Simulation summary

PET-MAD, on structures that it relaxed and DFT didn't predicts that the (001) surface of Ni11Ru11Al20Te2 [P-4m2] (remark: on (001), nearest to Ru) has a dissociative adsorption barrier of gas-phase H2 (MLIP, on MLIP-relaxed structures) of 1.31 eV and a transition-state energy for H2 dissociation (MLIP energies and geometries) of 1.31 eV.
PET-MAD, on structures that it relaxed and DFT didn't gives the (114) surface plane of ordered Hf0.5Zr0.5O2 [I41/a, no. 88] (remark: on (114), next to O and Zr) a dissociative adsorption barrier of gas-phase H2 (MLIP, on MLIP-relaxed structures) of 0.63 eV, a transition-state energy for H2 dissociation (MLIP energies and geometries) of 0.63 eV and a dissociative adsorption energy of H2 with fragments on neighboring sites, relaxed and evaluated with a machine-learned potential of 0.56 eV.
PET-MAD, on structures that it relaxed and DFT didn't gives the (001) surface plane of Mn10RhPd33I2 [Amm2, no. 38] (remark: on the second side of (001), next to Pd) a dissociative adsorption barrier of gas-phase H2 (MLIP, on MLIP-relaxed structures) of 1.46 eV and a transition-state energy for H2 dissociation (MLIP energies and geometries) of 1.46 eV.
PET-MAD, on structures that it relaxed and DFT didn't gives the (01-11) surface plane of Ba5W4O15 [P-3m1, no. 164] (remark: on (01−11)) a dissociative adsorption barrier of gas-phase H2 (MLIP, on MLIP-relaxed structures) of 0.00 eV.
PET-MAD, on structures that it relaxed and DFT didn't predicts that the (110) surface of Pd2MnIn [Fm-3m] (remark: on (110)) has a dissociative adsorption barrier of gas-phase H2 (MLIP, on MLIP-relaxed structures) of 0.00 eV.
PET-MAD, on structures that it relaxed and DFT didn't gives the (110) surface of Heusler Ni2MnSn [Fm-3m] (remark: on (110), with the saddle 0.94 eV below the gas) a dissociative adsorption barrier of gas-phase H2 (MLIP, on MLIP-relaxed structures) of 0.00 eV.
PET-MAD, on structures that it relaxed and DFT didn't gives the (010) surface plane of HgZn36Mn2PtTe40 [Pm, no. 6] (remark: on the HgZn2PtTe4 side of (010), nearest to Pt) a dissociative adsorption barrier of gas-phase H2 (MLIP, on MLIP-relaxed structures) of 0.38 eV and a transition-state energy for H2 dissociation (MLIP energies and geometries) of 0.38 eV.
PET-MAD, on structures that it relaxed and DFT didn't gives the (001) surface of Li2Mg5Ti3O5N3F2 [P4/mmm] (remark: on the MgO side of (001), next to Mg) a dissociative adsorption barrier of gas-phase H2 (MLIP, on MLIP-relaxed structures) of 2.44 eV, a transition-state energy for H2 dissociation (MLIP energies and geometries) of 2.44 eV and a dissociative adsorption energy of H2 with fragments on neighboring sites, relaxed and evaluated with a machine-learned potential of 2.32 eV.
PET-MAD, on structures that it relaxed and DFT didn't gives the (0001) surface of RuPt [R-3m] (remark: on (0001), next to Pt) a dissociative adsorption barrier of gas-phase H2 (MLIP, on MLIP-relaxed structures) of 0.03 eV, a transition-state energy for H2 dissociation (MLIP energies and geometries) of 0.03 eV and a dissociative adsorption energy of H2 with fragments on neighboring sites, relaxed and evaluated with a machine-learned potential of -0.43 eV.
PET-MAD, on structures that it relaxed and DFT didn't predicts that the (100) surface plane of La4PdO7 [C2/m, no. 12] (remark: on (100), next to La and O) has a dissociative adsorption barrier of gas-phase H2 (MLIP, on MLIP-relaxed structures) of 0.12 eV, a dissociation barrier of adsorbed H2 (MLIP, on MLIP-relaxed structures) of 0.27 eV, a transition-state energy for H2 dissociation (MLIP energies and geometries) of 0.12 eV and a dissociative adsorption energy of H2 with fragments on neighboring sites, relaxed and evaluated with a machine-learned potential of -0.76 eV.
PET-MAD, on structures that it relaxed and DFT didn't predicts that the (20-1) surface plane of monoclinic Y2O3 (remark: on (20−1), nearest to O and Y) has a dissociative adsorption barrier of gas-phase H2 (MLIP, on MLIP-relaxed structures) of 0.71 eV, a transition-state energy for H2 dissociation (MLIP energies and geometries) of 0.71 eV and a dissociative adsorption energy of H2 with fragments on neighboring sites, relaxed and evaluated with a machine-learned potential of 0.50 eV.
PET-MAD, on structures that it relaxed and DFT didn't gives the (010) surface plane of NbGaSi [Cmcm, no. 63] (remark: on (010), next to Nb and Si) a dissociative adsorption barrier of gas-phase H2 (MLIP, on MLIP-relaxed structures) of 0.51 eV, a transition-state energy for H2 dissociation (MLIP energies and geometries) of 0.51 eV and a dissociative adsorption energy of H2 with fragments on neighboring sites, relaxed and evaluated with a machine-learned potential of 0.28 eV.
PET-MAD, on structures that it relaxed and DFT didn't gives the (010) surface plane of Ni6GaGe2Sb [Pmc21, no. 26] (remark: on (010), with the saddle 0.04 eV below the gas) a dissociative adsorption barrier of gas-phase H2 (MLIP, on MLIP-relaxed structures) of 0.00 eV.
PET-MAD, on structures that it relaxed and DFT didn't gives the (001) surface of V4CoNi3Cu4 [P2/m] (remark: on (001), next to Cu) a dissociative adsorption barrier of gas-phase H2 (MLIP, on MLIP-relaxed structures) of 0.38 eV, a transition-state energy for H2 dissociation (MLIP energies and geometries) of 0.38 eV and a dissociative adsorption energy of H2 with fragments on neighboring sites, relaxed and evaluated with a machine-learned potential of -0.24 eV.
PET-MAD, on structures that it relaxed and DFT didn't gives the (001) surface plane of CaNi35Zn44 [P-1, no. 2] (remark: on the second side of (001), next to Ca and Zn) a dissociative adsorption barrier of gas-phase H2 (MLIP, on MLIP-relaxed structures) of 0.76 eV, a transition-state energy for H2 dissociation (MLIP energies and geometries) of 0.76 eV and a dissociative adsorption energy of H2 with fragments on neighboring sites, relaxed and evaluated with a machine-learned potential of -0.52 eV.
PET-MAD, on structures that it relaxed and DFT didn't predicts that the (001) surface plane of Mn3Rh4PdAgIn3 [P21, no. 4] (remark: on (001)) has a dissociative adsorption barrier of gas-phase H2 (MLIP, on MLIP-relaxed structures) of 0.00 eV.